DFT results

Calculations on interstitial H in monoclinic ZrO2 in P21/c (charge 0, spin 1/2, about C1 symmetry, nucleus: Zr with 7 O at 2.05 to 2.29 Å, 3.32 Å from the atom with the most spin) with r²SCAN on HSE06 geometries (remark: hardly checked against measurements for such a metal; this charge is never the stable one; much of the isotropic part may be the PAW potential's error; the isotropic part is numerically unsure by about 3 MHz; the orbital term is left out, and may be large; the isotropic part lacks core polarization; in a test radical the isotropic part was over 25% off the all-electron value) yield an isotropic component of the ⁹¹Zr hyperfine tensor of 9.94 MHz.